First-principles data

Compound & Space group & Functional & Net moment [μB per atom] \\
\hline
Mn2FePdNi12 & Pmmm & PBEsol & 1.0 \\
brownmillerite GaMnO5Sr2 & - & PBE+U & 0.4 \\
orthorhombic thallium manganese oxide (Tl2MnO3) & #62 & PBE+U & 0.5 \\
SrCo2P2 & I4/mmm & PBEsol & 0.1 \\